PdAg2 (Pnma), (100) surface, 11.5 Å film by GGA-PBEsol -> E$_{surf}$ 1.4 J/m²
Ga$_5$InN$_3$As$_3$ (P3m1, #156), Si incorporated on the N sublattice (site 1 of 3), 1 in 12 by revPBE0 (remark: doubtful) -> total spin magnetic moment of the cell 0.500 μ_B, highest spin moment of any atom 0.072 μ_B